Computed values

LAK on r2SCAN geometries predicts that a Ga atom (bonded to 4 O at 1.82 to 1.90 Å) (the highest in coupling of 3 such) in amorphous indium-gallium oxide (1:5 In:Ga) (defect-free, quenched sample 8) (remark: such values missed their lab check; a learned potential made the glass) has a gallium-71 quadrupolar coupling C_Q of 21.6 MHz.
HSE06 on r2SCAN geometries predicts that a Ga atom (bonded to 5 O; 3.11 Å from the defect) at interstitial H (charge -1; as H on metal; nearest metals Ga at 1.5 Å, Ga at 1.9 Å, Ga at 2.8 Å, In at 3.0 Å and Ga at 3.1 Å) in amorphous indium-gallium oxide (1:2 In:Ga) (remark: such values missed their lab check; a learned potential made the glass; usually not the lowest form at this charge) has a gallium-71 quadrupolar coupling C_Q of -19.0 MHz.
r2SCAN predicts that a Ga atom (bonded to 4 O; 2.85 Å from the defect) at interstitial H (charge -1; as H on metal; nearest metals Ga at 1.5 Å, Ga at 2.5 Å, Ga at 2.8 Å, Ga at 3.2 Å and Ga at 3.4 Å) in amorphous Ga₂O₃ (a-Ga₂O₃) (remark: such values missed their lab check; a learned potential made the glass; usually not the lowest form at this charge) has a gallium-71 quadrupolar coupling C_Q of 32.6 MHz and an EFG tensor asymmetry of 0.43.
LAK on r2SCAN geometries predicts that a Ga atom (bonded to 4 O at 1.82 to 1.88 Å) (the highest in coupling of 4 such) in amorphous gallium-zinc oxide (2:1 Ga:Zn) (defect-free, quenched sample 3) (remark: such values missed their lab check; a learned potential made the glass) has a gallium-71 quadrupolar coupling C_Q of 18.8 MHz.
LAK on r2SCAN geometries predicts that a Ga atom (bonded to 4 O; 2.53 Å from the defect) at interstitial H (charge -1; as H on metal; nearest metals Ga at 1.5 Å, Zn at 2.1 Å, Ga at 2.5 Å, Ga at 2.8 Å and Ga at 2.9 Å) in amorphous gallium-zinc oxide (5:1 Ga:Zn) (remark: such values missed their lab check; a learned potential made the glass; usually not the lowest form at this charge) has a gallium-71 quadrupolar coupling C_Q of 12.7 MHz.
LAK on r2SCAN geometries gives a Ga atom (neighbours O at 1.81, 1.85 and 1.93 Å; H at 1.57 Å; nearest metal Ga at 3.08 Å; 1.57 Å from the defect) at an O vacancy holding one H (charge -1; as H on metal; the missing O was bonded to 2 Ga and 1 Zn; nearest metals Zn at 1.6 Å, Ga at 1.7 Å, Ga at 1.9 Å, Ga at 3.2 Å and Ga at 3.2 Å) in amorphous indium gallium zinc oxide with an atomic ratio of In:Ga:Zn = 1:4:1 (remark: such values missed their lab check; a learned potential made the glass; metals trap two of the electrons, and in HSE06 such forms are almost never as stable as charge +1) a gallium-71 quadrupolar coupling C_Q of 28.5 MHz and an EFG tensor asymmetry of 0.26.
HSE06 on r2SCAN geometries predicts that a Ga atom (bonded to 4 O and 1 H; to 4 O without the defect; 2.04 Å from the defect) at interstitial H (charge -1; as H on metal; nearest metals Zn at 1.7 Å, Ga at 2.0 Å, In at 2.2 Å, In at 2.3 Å and Zn at 2.9 Å) in amorphous indium gallium zinc oxide with an atomic ratio of In:Ga:Zn = 2:3:1 (remark: such values missed their lab check; a learned potential made the glass; usually not the lowest form at this charge) has a gallium-71 quadrupolar coupling C_Q of 14.1 MHz.
LAK on r2SCAN geometries predicts that a Ga atom (bonded to 5 O at 1.82 to 2.18 Å) in amorphous indium gallium zinc oxide with an atomic ratio of In:Ga:Zn = 3:2:1 (defect-free, quenched sample 7) (remark: such values missed their lab check; a learned potential made the glass) has a gallium-71 quadrupolar coupling C_Q of -23.1 MHz.